Q: What does MACE-MPA-0+D3(BJ) (machine-learned potential) give for Ga2SeS [P-6m2] (-0.8% uniaxial strain along [1-100])?
A: The strain energy Es is 0.446 meV/atom and the stress along the uniaxial loading direction (positive for tension) is -0.761 GPa.

Q: What does rigid-ion Morse (force field) give for Ba2ZrTiO6 [P4/mmm] (+2% biaxial strain in the (001) plane, other dimensions held)?
A: The strain energy Es is 12.96 meV/atom and the mean biaxial stress (tension positive) is 7.121 GPa.

Q: What does DFT-PBE give for NaLiTaNbO6 [R3] (+1% uniaxial strain along [1-100])?
A: The strain energy Es is 0.445 meV/atom and the stress along the uniaxial loading direction (positive for tension) is 1.480 GPa.

Task: estimate the PET-OMat-S (machine-learned potential) result for HfTiSi2 [Pmc21] (+1.5% biaxial strain in the (001) plane).
Answer: strain energy Es 5.802 meV/atom and mean biaxial stress (tension positive) 3.799 GPa

Q: What does PET-MAD-S 1.6 (machine-learned potential) give for TiAl [P4/nmm] (+1% uniaxial strain along [110]) (remark: doubtful: it relaxed to a cell whose proportions differ from the given one's by over 8%)?
A: The strain energy Es is 0.570 meV/atom and the stress along the uniaxial loading direction (positive for tension) is 0.889 GPa.

Q: What does PBE+D3(BJ) give for inverse perovskite Ba3PbO [Pm-3m] (-0.8% biaxial strain in the (001) plane)?
A: The strain energy Es is 1.180 meV/atom and the mean biaxial stress (tension positive) is -0.675 GPa.

Q: What does PET-OMat-S (machine-learned potential) give for orthorhombic ZnGeN2 [Pna21] (+3% biaxial strain in the (001) plane)?
A: The strain energy Es is 22.44 meV/atom and the mean biaxial stress (tension positive) is 9.624 GPa.

Task: estimate the WC result for cubic Si3C5 [No. 215] ((001) biaxial strain, ε = -2.25%).
Answer: strain energy Es 17.03 meV/atom and mean biaxial stress (tension positive) -12.71 GPa

Q: What does PET-OMat-S+D3(BJ) (machine-learned potential) give for corundum-type In2O3 [R-3c] (-1% biaxial strain in the (11-20) plane)?
A: The strain energy Es is 1.885 meV/atom and the mean biaxial stress (tension positive) is -2.408 GPa.

Task: estimate the DFT-PBE result for rhombohedral BiAlO3 [No. 161] ((0001) biaxial strain, ε = +2%).
Answer: strain energy Es 10.49 meV/atom and mean biaxial stress (tension positive) 7.074 GPa

Task: estimate the rigid-ion Morse (force field) result for orthorhombic Ba2TiSnO6 [No. 25] (under uniaxial strain of +1% in the [001] direction) (remark: doubtful).
Answer: strain energy Es 0.710 meV/atom and stress along the uniaxial loading direction (positive for tension) 1.685 GPa

Q: What does MACE-MPA-0 (machine-learned potential) give for orthorhombic Fe3Co3Pt2 [No. 47] (under uniaxial strain of +1.5% in the [100] direction)?
A: The strain energy Es is 1.007 meV/atom and the stress along the uniaxial loading direction (positive for tension) is 1.728 GPa.